crystal  space group  case  theory  result
trigonal MoSe₂  P3̄m1  -  vdW-DF-C09  average DOS within approximately ±0.2 eV of the Fermi level 0.399 states/eV per atom; average Fermi velocity 3.740 10⁵ m/s
hexagonal Ti₆Ge₂Si  P6̄2m  -  HSE06  average DOS within approximately ±0.2 eV of the Fermi level 0.384 states/eV per atom; arithmetic mean of the Voigt and Reuss shear moduli 87.70 GPa; Hill Young's modulus E_H 220.0 GPa; stiffness matrix element C11 281.5 GPa; stiffness matrix element C12 87.48 GPa; stiffness matrix element C13 107.9 GPa
L12 VCo₃  -  +1.6% biaxial strain in the (001) plane  LDA  average DOS within approximately ±0.2 eV of the Fermi level 0.892 states/eV per atom; average Fermi velocity 2.759 10⁵ m/s; strain energy E_s 7.332 meV per atom; average in-plane normal stress (+ tensile, − compressive) 7.126 GPa
rhombohedral PdCu  R3̄m  at 6 GPa  LDA  average DOS within approximately ±0.2 eV of the Fermi level 0.432 states/eV per atom; average Fermi velocity 6.824 10⁵ m/s
tetragonal Zr₆WPd  I4/mmm  -  mBEEF  average DOS within approximately ±0.2 eV of the Fermi level 1.117 states/eV per atom
orthorhombic Hf₂TaPtSi₄  Pmm2  -  r²SCAN  average DOS within approximately ±0.2 eV of the Fermi level 0.512 states/eV per atom
MgTaRuPt  F-43m  -  vdW-DF3-opt2  average DOS within approximately ±0.2 eV of the Fermi level 0.791 states/eV per atom; average Fermi velocity 3.240 10⁵ m/s
rhombohedral ScBiO₂  R3̄m  on the lattice of LuBiO2  HSE06  average DOS within approximately ±0.2 eV of the Fermi level 0.095 states/eV per atom